Computed values

4-layer stack of InSe in AbbA BccB CaaC AbbA stacking, stacking read from the bottom up, capitals denote anions, perpendicular displacement field D/ε0, positive from bottom to top, ions clamped by DFT (LDA) (remark: not checked against measurements) → calculated E_gap under a -2 V/nm applied field 0.576 eV, calculated E_gap under a -1 V/nm applied field 0.643 eV, calculated E_gap under a -0.4 V/nm applied field 0.665 eV, calculated E_gap under a 0 V/nm applied field 0.671 eV, calculated E_gap under a 0.4 V/nm applied field 0.670 eV, calculated E_gap under a 1 V/nm applied field 0.654 eV